In3NAs2 (space group P3m1) by DFT (PBEsol) (remark: without LO-TO splitting) -> highest phonon wavenumber at q = 0 (without LO–TO splitting) 508 1/cm
V2Pd (space group P4/nmm), at 2 GPa by CHGNet 0.3.0 (machine-learned potential) -> min. optical phonon freq. at Γ (imag. as negative) 81.35 1/cm
SrTl (space group Pm-3m) by DFT (PBEsol) -> enthalpy of formation -0.5 eV/atom
Ta3In (space group P4/mmm), -2.4% equibiaxial strain in (100) by HISS+SOC -> calculated bandgap energy 0.0 eV
fluorite cerium dioxide, +1% equibiaxial strain in (001) by DFT (PBEsol) -> min. optical phonon freq. at Γ (imag. as negative) 268.0 1/cm
ZnCdAl2Br8 (space group P1) by DFT (LDA) -> atomic volume 26 Å^3/atom
KPSSe2 (space group Immm) by r2SCAN+SOC -> enthalpy of formation -0.7 eV/atom
SrCaAuAg (space group Amm2) by DFT (PBEsol) -> N(E) within ~0.2 eV of E_F 0.582 states/eV per atom, Fermi-surface average of v_F 4.890 10⁵ m/s, Voigt–Reuss–Hill shear modulus 17.96 GPa, E_VRH 47.02 GPa, direction-averaged Drude plasma frequency 4.332 eV, orientation-averaged ρλ product 15.70 10⁻¹⁶ Ω m²